Computed values

Hf-Ti-Ga compound HfTiGa2 in No. 123
functional: DFT (r2SCAN)
V/N: 16.8 Å3/atom

BaBSe3 in C2/m
functional: r²SCAN+rVV10
remark: metallic, and in good metals electrons carry most of the heat
K/G: 2.40
P-wave velocity VP: 2.88 km s⁻¹
vt: 1.49 km s⁻¹
average speed of sound: 1.67 km s⁻¹
TD: 162 K
minimum lattice thermal conductivity: 0.35 W/m·K

Ni-Rh-Pt compound Ni2Rh5Pt in No. 139
functional: DFT (r2SCAN)
CIELAB lightness: 90
CIELAB red-green coordinate a*: 1
CIELAB b*: 2
metric chroma C*ab: 2

La-Ru-Cu compound LaRuCu in No. 74
functional: DFT (r2SCAN)
energy width ΔE of the hyperbolic window: 0.00 eV
interband ε2 averaged over 800–2500 nm: 39